First-principles data

HSE06 run on Ca2(NO3)(OH)3 [P-62m] finished: calculated minimum direct band gap = 5.27 eV
HSE06 run on InZrCl4F [C2/m] finished: calculated minimum direct band gap = 3.45 eV
HSE06 run on KLiCuF5 [Amm2] finished: calculated minimum direct band gap = 2.30 eV, volumetric mass density = 3.15 g/cm³
HSE06 run on As2PTe3I3 [P31m] finished: calculated minimum direct band gap = 1.40 eV
HSE06 run on KIF6 [R-3] finished: calculated minimum direct band gap = 5.14 eV
r2SCAN+rVV10 run on NaTlTeO3 [P31] finished: calculated minimum direct band gap = 2.62 eV
HSE06 run on PbMgZn2Te4 [R3m] finished: calculated minimum direct band gap = 2.19 eV
HSE06 run on Tl2Ba2Si2O7 [R-3m] finished: calculated minimum direct band gap = 3.59 eV